DFT results

TPSS predicts that trigonal Pb3Mg3SSe5 (P3m1) has a hole effective mass (harmonic mean over directions) of 0.271 m_0.
LDA gives orthorhombic In2O3 (Pbcn) (shear strain of +2.4% between the [001] and [010] directions) (remark: doubtful) a hole effective mass (harmonic mean over directions) of 2.016 m_0.